Within rev-vdW-DF2, the band of the bend of OH bonded to three La (mixed with the antisymmetric La-O stretch of OH bonded to three La; the 6th highest in wavenumber of 6 such; 6 modes per cell) on hydroxylated h-La2O3(0001) slab carrying 10.0 OH groups per nm² (1.2 nm² supercell) (remark: not checked against measurements; one of several forms of this termination) is found to have an infrared intensity per cell for polarization perpendicular to the surface of 18 km/mol.